| Crystal | System | Functional | Remark | Isotropic ¹⁷O hyperfine coupling [MHz] | Principal ¹⁷O hyperfine value (smallest in size) [MHz] | Principal ¹⁷O hyperfine value (middle in size) [MHz] | Principal ¹⁷O hyperfine value (largest in size) [MHz] |
|---|---|---|---|---|---|---|---|
| low-density amorphous InGaZnO₄ (4.75 g/cm³) | O atom (neighbours Ga at 1.91 Å (which has 3 O), Zn at 2.12 Å (4 O), In at 2.21 Å (4 O), In at 2.27 Å (5 O); 2.45 Å from the defect) at an O vacancy (charge +1; the missing O was bonded to 2 In and 1 Ga; nearest metals Ga at 1.7 Å, In at 2.0 Å, In at 2.3 Å, Ga at 3.3 Å and Zn at 3.8 Å) | HSE06 on r²SCAN geometries | not checked against measurements; a learned potential made the glass; this form is never the stable one in HSE06 | -85.0 | -73.0 | -73.0 | -111 |